Calculated properties

1. Zn4SO3 (space group P-43m, no. 215): LDA+U (remark: doubtful: it includes the strain energy of another functional's geometry) ΔH_mix relative to ZnO (F-43m) and ZnS (F-43m) 81.55 meV/atom